First-principles data

crystal & space group & method & result \\
\hline
Ba$_{2}$SrBi$_{2}$ & Ibam & r2SCAN+rVV10 & conduction-band effective mass 0.19 m₀ \\
Pb$_{3}$(IO$_{3}$)$_{2}$Cl$_{4}$ & C2/c & r²SCAN & m$_{e}$* (2° from [001]) 0.94 m₀; electron effective mass along the b axis 2.5 m₀; effective electron mass at 2° to the a* axis 5.0 m₀ \\
Na$_{2}$CaPuCl$_{8}$ & P2/m & r2SCAN+U & fully spin-polarised energy range at the top of the valence band 0.01 eV; CBM offset between the two spin channels 1.06 eV \\
LaZnGa$_{3}$ & I$\bar{4}$m2 & r²SCAN & ρ 6.93 g/cm^3 \\